First-principles data

Formula; Space group; Method; Remark; Result
As2SbTeY4; P2/m; r2SCAN+rVV10; -; "44 component of the elastic stiffness tensor in Voigt notation 65.1 GPa; 55 component of the elastic stiffness tensor in Voigt notation 65.3 GPa; 66 component of the elastic stiffness tensor in Voigt notation 50.5 GPa; 15 component of the elastic stiffness tensor in Voigt notation -21.1 GPa; 25 component of the elastic stiffness tensor in Voigt notation 21.0 GPa; 35 component of the elastic stiffness tensor in Voigt notation -0.3 GPa"
Ga8Mg3; C2/m; r²SCAN; -; 46 component of the elastic stiffness tensor in Voigt notation 0.4 GPa
CuMg4Sr; Pmma; r²SCAN; -; "44 component of the elastic stiffness tensor in Voigt notation 31.9 GPa; 55 component of the elastic stiffness tensor in Voigt notation 20.3 GPa; 66 component of the elastic stiffness tensor in Voigt notation 39.9 GPa"
Cu4Ga2Sc; R-3m; r²SCAN; -; "11 component of the elastic stiffness tensor in Voigt notation 207 GPa; 12 component of the elastic stiffness tensor in Voigt notation 86.6 GPa; 13 component of the elastic stiffness tensor in Voigt notation 72.4 GPa; 33 component of the elastic stiffness tensor in Voigt notation 130 GPa; 44 component of the elastic stiffness tensor in Voigt notation 26.4 GPa; 14 component of the elastic stiffness tensor in Voigt notation 40.7 GPa"
AuBa8Pt2Rh; P2/m; r²SCAN; -; 46 component of the elastic stiffness tensor in Voigt notation 0.5 GPa
Mo8Nb3V; Immm; r²SCAN; -; "44 component of the elastic stiffness tensor in Voigt notation 82.1 GPa; 55 component of the elastic stiffness tensor in Voigt notation 82.3 GPa; 66 component of the elastic stiffness tensor in Voigt notation 145 GPa"
Ca2AgSn; P4/mmm; r²SCAN; -; "11 component of the elastic stiffness tensor in Voigt notation 87.0 GPa; 12 component of the elastic stiffness tensor in Voigt notation 12.8 GPa; 13 component of the elastic stiffness tensor in Voigt notation 29.8 GPa; 33 component of the elastic stiffness tensor in Voigt notation 69.5 GPa; 44 component of the elastic stiffness tensor in Voigt notation 31.6 GPa; 66 component of the elastic stiffness tensor in Voigt notation 14.2 GPa"
YSc2N; R-3m; r²SCAN; -; "11 component of the elastic stiffness tensor in Voigt notation 166 GPa; 12 component of the elastic stiffness tensor in Voigt notation 57.6 GPa; 13 component of the elastic stiffness tensor in Voigt notation 23.7 GPa; 33 component of the elastic stiffness tensor in Voigt notation 155 GPa; 44 component of the elastic stiffness tensor in Voigt notation 18.0 GPa; 14 component of the elastic stiffness tensor in Voigt notation 6.9 GPa"
PdPt3Ti2; Cmmm; r²SCAN; -; "11 component of the elastic stiffness tensor in Voigt notation 307 GPa; 12 component of the elastic stiffness tensor in Voigt notation 170 GPa; 13 component of the elastic stiffness tensor in Voigt notation 189 GPa; 22 component of the elastic stiffness tensor in Voigt notation 322 GPa; 23 component of the elastic stiffness tensor in Voigt notation 171 GPa; 33 component of the elastic stiffness tensor in Voigt notation 328 GPa"
La4Te3Zn; Cmmm; r2SCAN+rVV10; -; "11 component of the elastic stiffness tensor in Voigt notation 91.9 GPa; 12 component of the elastic stiffness tensor in Voigt notation 16.8 GPa; 13 component of the elastic stiffness tensor in Voigt notation 62.3 GPa; 22 component of the elastic stiffness tensor in Voigt notation 137 GPa; 23 component of the elastic stiffness tensor in Voigt notation 12.7 GPa; 33 component of the elastic stiffness tensor in Voigt notation 88.5 GPa"
Ag3Sc2Te6Y; C2/m; r2SCAN+rVV10; -; "44 component of the elastic stiffness tensor in Voigt notation 11.4 GPa; 55 component of the elastic stiffness tensor in Voigt notation 12.2 GPa; 66 component of the elastic stiffness tensor in Voigt notation 28.9 GPa; 15 component of the elastic stiffness tensor in Voigt notation -4.6 GPa; 25 component of the elastic stiffness tensor in Voigt notation 3.8 GPa; 35 component of the elastic stiffness tensor in Voigt notation -0.8 GPa"
C24H16F4I2N2; P-1; r2SCAN+rVV10; -; "24 component of the elastic stiffness tensor in Voigt notation -3.2 GPa; 25 component of the elastic stiffness tensor in Voigt notation -9.2 GPa; 26 component of the elastic stiffness tensor in Voigt notation 11.1 GPa; 34 component of the elastic stiffness tensor in Voigt notation -1.7 GPa; 35 component of the elastic stiffness tensor in Voigt notation -3.6 GPa; 36 component of the elastic stiffness tensor in Voigt notation 2.7 GPa"
scheelite lutetium niobate; -; r²SCAN; elastically unstable; "11 component of the elastic stiffness tensor in Voigt notation 292 GPa; 12 component of the elastic stiffness tensor in Voigt notation 132 GPa; 13 component of the elastic stiffness tensor in Voigt notation 76.6 GPa; 33 component of the elastic stiffness tensor in Voigt notation 239 GPa; 44 component of the elastic stiffness tensor in Voigt notation 38.4 GPa; 66 component of the elastic stiffness tensor in Voigt notation 0.4 GPa"
FeGa2SnO6; P1; r2SCAN+U; -; "24 component of the elastic stiffness tensor in Voigt notation -15.9 GPa; 25 component of the elastic stiffness tensor in Voigt notation 3.7 GPa; 26 component of the elastic stiffness tensor in Voigt notation 0.7 GPa; 34 component of the elastic stiffness tensor in Voigt notation -4.1 GPa; 35 component of the elastic stiffness tensor in Voigt notation 9.0 GPa; 36 component of the elastic stiffness tensor in Voigt notation -2.9 GPa"
Ca2Ge3MnRh4; P-4m2; r²SCAN; -; "11 component of the elastic stiffness tensor in Voigt notation 176 GPa; 12 component of the elastic stiffness tensor in Voigt notation 87.7 GPa; 13 component of the elastic stiffness tensor in Voigt notation 105 GPa; 33 component of the elastic stiffness tensor in Voigt notation 172 GPa; 44 component of the elastic stiffness tensor in Voigt notation 41.9 GPa; 66 component of the elastic stiffness tensor in Voigt notation 57.6 GPa"
orthorhombic calcium metatantalate; -; r²SCAN; -; "11 component of the elastic stiffness tensor in Voigt notation 276 GPa; 12 component of the elastic stiffness tensor in Voigt notation 44.6 GPa; 13 component of the elastic stiffness tensor in Voigt notation 107 GPa; 22 component of the elastic stiffness tensor in Voigt notation 373 GPa; 23 component of the elastic stiffness tensor in Voigt notation 58.3 GPa; 33 component of the elastic stiffness tensor in Voigt notation 216 GPa"
Ag4MgY3; P4/mmm; r²SCAN; -; "11 component of the elastic stiffness tensor in Voigt notation 97.0 GPa; 12 component of the elastic stiffness tensor in Voigt notation 50.2 GPa; 13 component of the elastic stiffness tensor in Voigt notation 59.3 GPa; 33 component of the elastic stiffness tensor in Voigt notation 90.5 GPa; 44 component of the elastic stiffness tensor in Voigt notation 28.4 GPa; 66 component of the elastic stiffness tensor in Voigt notation 18.8 GPa"
FePt2; I4/mmm; r²SCAN; -; "11 component of the elastic stiffness tensor in Voigt notation 393 GPa; 12 component of the elastic stiffness tensor in Voigt notation 128 GPa; 13 component of the elastic stiffness tensor in Voigt notation 186 GPa; 33 component of the elastic stiffness tensor in Voigt notation 322 GPa; 44 component of the elastic stiffness tensor in Voigt notation 97.9 GPa; 66 component of the elastic stiffness tensor in Voigt notation 50.3 GPa"
FeLiO4Pt; Imma; r2SCAN+U; -; "11 component of the elastic stiffness tensor in Voigt notation 199 GPa; 12 component of the elastic stiffness tensor in Voigt notation 63.1 GPa; 13 component of the elastic stiffness tensor in Voigt notation 79.6 GPa; 22 component of the elastic stiffness tensor in Voigt notation 252 GPa; 23 component of the elastic stiffness tensor in Voigt notation 92.5 GPa; 33 component of the elastic stiffness tensor in Voigt notation 175 GPa"
GeO8P2Sn; C2/m; r²SCAN; -; "44 component of the elastic stiffness tensor in Voigt notation 52.3 GPa; 55 component of the elastic stiffness tensor in Voigt notation 40.9 GPa; 66 component of the elastic stiffness tensor in Voigt notation 65.8 GPa; 15 component of the elastic stiffness tensor in Voigt notation -25.1 GPa; 25 component of the elastic stiffness tensor in Voigt notation -21.9 GPa; 35 component of the elastic stiffness tensor in Voigt notation -21.5 GPa"
P2S3SnY6; C2/m; r²SCAN; -; 46 component of the elastic stiffness tensor in Voigt notation -11.2 GPa
YPt2GaGe; P4/nmm; r²SCAN; elastically unstable; "11 component of the elastic stiffness tensor in Voigt notation 184 GPa; 12 component of the elastic stiffness tensor in Voigt notation 98.5 GPa; 13 component of the elastic stiffness tensor in Voigt notation 139 GPa; 33 component of the elastic stiffness tensor in Voigt notation 203 GPa; 44 component of the elastic stiffness tensor in Voigt notation 45.8 GPa; 66 component of the elastic stiffness tensor in Voigt notation -6.8 GPa"
K3Mo2NaO8; C2/c; r²SCAN; -; "11 component of the elastic stiffness tensor in Voigt notation 45.7 GPa; 12 component of the elastic stiffness tensor in Voigt notation 25.8 GPa; 13 component of the elastic stiffness tensor in Voigt notation 9.4 GPa; 22 component of the elastic stiffness tensor in Voigt notation 57.9 GPa; 23 component of the elastic stiffness tensor in Voigt notation 16.3 GPa; 33 component of the elastic stiffness tensor in Voigt notation 80.2 GPa"
As4Cu2Fe2Sr3; P2/c; r²SCAN; -; "44 component of the elastic stiffness tensor in Voigt notation 46.3 GPa; 55 component of the elastic stiffness tensor in Voigt notation 37.6 GPa; 66 component of the elastic stiffness tensor in Voigt notation 35.8 GPa; 15 component of the elastic stiffness tensor in Voigt notation -2.3 GPa; 25 component of the elastic stiffness tensor in Voigt notation 8.2 GPa; 35 component of the elastic stiffness tensor in Voigt notation -4.0 GPa"
Bi2MnO8Pt; Cmmm; r²SCAN; -; "11 component of the elastic stiffness tensor in Voigt notation 362 GPa; 12 component of the elastic stiffness tensor in Voigt notation 8.8 GPa; 13 component of the elastic stiffness tensor in Voigt notation 200 GPa; 22 component of the elastic stiffness tensor in Voigt notation 297 GPa; 23 component of the elastic stiffness tensor in Voigt notation 137 GPa; 33 component of the elastic stiffness tensor in Voigt notation 292 GPa"
BaPtBi2; Cmmm; r2SCAN+rVV10; -; "44 component of the elastic stiffness tensor in Voigt notation 55.8 GPa; 55 component of the elastic stiffness tensor in Voigt notation 7.7 GPa; 66 component of the elastic stiffness tensor in Voigt notation 10.0 GPa"
LaSn4; Imma; r²SCAN; -; "44 component of the elastic stiffness tensor in Voigt notation 12.4 GPa; 55 component of the elastic stiffness tensor in Voigt notation 33.2 GPa; 66 component of the elastic stiffness tensor in Voigt notation 32.2 GPa"
In2IrLa5; Pbam; r²SCAN; -; "44 component of the elastic stiffness tensor in Voigt notation 27.6 GPa; 55 component of the elastic stiffness tensor in Voigt notation 23.0 GPa; 66 component of the elastic stiffness tensor in Voigt notation 16.1 GPa"
CuInPPd4; P4/mmm; r²SCAN; -; "11 component of the elastic stiffness tensor in Voigt notation 212 GPa; 12 component of the elastic stiffness tensor in Voigt notation 158 GPa; 13 component of the elastic stiffness tensor in Voigt notation 125 GPa; 33 component of the elastic stiffness tensor in Voigt notation 229 GPa; 44 component of the elastic stiffness tensor in Voigt notation 41.7 GPa; 66 component of the elastic stiffness tensor in Voigt notation 81.6 GPa"
C9H9Cl2NO; P-1; r2SCAN+rVV10; -; "11 component of the elastic stiffness tensor in Voigt notation 17.1 GPa; 12 component of the elastic stiffness tensor in Voigt notation 8.1 GPa; 13 component of the elastic stiffness tensor in Voigt notation 11.8 GPa; 22 component of the elastic stiffness tensor in Voigt notation 19.1 GPa; 23 component of the elastic stiffness tensor in Voigt notation 6.6 GPa; 33 component of the elastic stiffness tensor in Voigt notation 22.8 GPa"
La4O4Sb3; Amm2; r²SCAN; -; "44 component of the elastic stiffness tensor in Voigt notation 34.6 GPa; 55 component of the elastic stiffness tensor in Voigt notation 21.9 GPa; 66 component of the elastic stiffness tensor in Voigt notation 47.5 GPa"
K4S14Ti3; C2/c; r²SCAN; -; 46 component of the elastic stiffness tensor in Voigt notation -0.6 GPa